gas-phase dissociation Mo(OMe) → Mo + OCH3 | PBE0-D3(BJ)//ωB97X-D3(BJ) (remark: not checked against measurements) | bond dissociation energy (BDE) at 0 K: 2.87 eV